optB88-vdW gives Ti3C2Ge (P63/mmc) (+1.6% biaxial strain in the (0001) plane) a density of electronic states g(E) within roughly 0.4 eV on either side of the Fermi level of 0.344 states/eV per atom.
AM05 gives Ni2PdCoN (P4/mmm, #123) (remark: not the ground state) a density of electronic states g(E) within roughly 0.4 eV on either side of the Fermi level of 1.396 states/eV per atom and a maximum local spin moment of 1.407 Bohr magnetons.
DFT (PBEsol) gives FeC2 (Pmmn) a density of electronic states g(E) within roughly 0.4 eV on either side of the Fermi level of 0.540 states/eV per atom, a spin polarisation near the Fermi level of -27.52 %, a highest Gamma-point phonon wavenumber of the calculated cell of 1456 cm-1 and a maximum local spin moment of 0.481 Bohr magnetons.
optB86b-vdW gives Mo2Ru2CoIrSi6 (Fmm2) (+1.2% shear strain between [010] and [001]) a density of electronic states g(E) within roughly 0.4 eV on either side of the Fermi level of 0.450 states/eV per atom.
HSE06 hybrid DFT gives Zr5Hf3S4 (Cm, #8) a density of electronic states g(E) within roughly 0.4 eV on either side of the Fermi level of 0.274 states/eV per atom and a mixing enthalpy with respect to P-3m1 Zr2S and P-3m1 Hf2S of 1.035 meV atom⁻¹.
optB88-vdW predicts that Ga6N2P2BiSb (P1, #1) has a density of electronic states g(E) within roughly 0.4 eV on either side of the Fermi level of 0.168 states/eV per atom.
DFT-LDA predicts that Pb2Ge3Si3 (Pm, #6) has a density of electronic states g(E) within roughly 0.4 eV on either side of the Fermi level of 0.130 states/eV per atom.
TPSS gives Pd2InCa (P4/mmm, #123) a density of electronic states g(E) within roughly 0.4 eV on either side of the Fermi level of 0.356 states/eV per atom and a mixing enthalpy with respect to Pm-3m CaPd and Pm-3m InPd of -46.74 meV atom⁻¹.
rev-vdW-DF2 gives Sn2ZrHfTe8 (I-4m2, #119) a density of electronic states g(E) within roughly 0.4 eV on either side of the Fermi level of 0.478 states/eV per atom.
SOGGA predicts that BaRh2GeP (Fmm2) has a density of electronic states g(E) within roughly 0.4 eV on either side of the Fermi level of 0.446 states/eV per atom.
HSE06 hybrid DFT predicts that Cu2Co (P-3m1, #164) has a density of electronic states g(E) within roughly 0.4 eV on either side of the Fermi level of 0.354 states/eV per atom, a spin polarisation near the Fermi level of -35.52 % and a maximum local spin moment of 2.195 Bohr magnetons.
HSEsol gives BaSrCuO2Se (I4/mmm) (+1.5% biaxial strain in the (001) plane) a density of electronic states g(E) within roughly 0.4 eV on either side of the Fermi level of 0.244 states/eV per atom, an energy difference ΔE with respect to the unstrained lattice of 5.620 meV atom⁻¹ and a half-trace of the in-plane stress tensor (compression negative) of 3.166 GPa.
HSE12 gives Pt2PdTe3Se3 (R3, #146) a density of electronic states g(E) within roughly 0.4 eV on either side of the Fermi level of 0.255 states/eV per atom.
r2SCAN+rVV10+SOC gives SnHf2Se5Te (Cm, #8) a density of electronic states g(E) within roughly 0.4 eV on either side of the Fermi level of 0.151 states/eV per atom.
r2SCAN meta-GGA gives Fe4MnSc (F-43m, #216) a density of electronic states g(E) within roughly 0.4 eV on either side of the Fermi level of 1.116 states/eV per atom, a spin polarisation near the Fermi level of -60.47 % and a maximum local spin moment of 3.848 Bohr magnetons.
r2SCAN meta-GGA gives Cu8NbTaTi2 (C2/m, #12) (biaxially strained by -2% in the (010) plane) a density of electronic states g(E) within roughly 0.4 eV on either side of the Fermi level of 0.434 states/eV per atom, an energy difference ΔE with respect to the unstrained lattice of 12.36 meV atom⁻¹ and a half-trace of the in-plane stress tensor (compression negative) of -7.749 GPa.